HfPt5 [Cmmm] was studied in GGA-PBEsol, where its formation energy per atom equals -0.74 eV/atom.
Within r²SCAN+rVV10, Fe₅Zr [F-43m] is found to have a formation energy per atom of -0.12 eV/atom.
SnSi₂Ge₂ [Cm] was studied in LDA (remark: doubtful: it includes the strain energy of another functional's geometry), where its formation energy per atom equals 0.07 eV/atom.
D022 Al₃Nb [I4/mmm] was studied in MS-B86bl (remark: doubtful: it includes the strain energy of another functional's geometry), where its formation energy per atom equals -0.43 eV/atom.
Within LDA, MgKSb [P4/nmm] is found to have a formation energy per atom of -0.64 eV/atom.
SnAu₄Zn₃ [Im-3m] was studied in PET-OMat-S (machine-learned potential), where its formation energy per atom equals -0.09 eV/atom.
Within vdW-DF3-opt2, TiHf₂Se₄S₂ [C2/m] (remark: doubtful: it includes the strain energy of another functional's geometry) is found to have a formation energy per atom of -1.41 eV/atom.
Within GGA-PBEsol, Ta3MnRh4 [I4/mmm] is found to have a formation energy per atom of -0.41 eV/atom.